Calculated properties

[r2SCAN+D3(BJ)] indium selenobromide (#156): mean atomic volume = 28 A^3/atom
[GFN1-xTB (tight binding)] SiSn (#82): mean atomic volume = 27 A^3/atom